{"formula": "single Ru adatom on a coherently strained Ti bilayer on a substrate of Ta(110)", "xc": "DFT-PBEsol", "remark": "the added element's arrangement is assumed", "exchange-reaction energy with a surface atom [eV]": -0.537}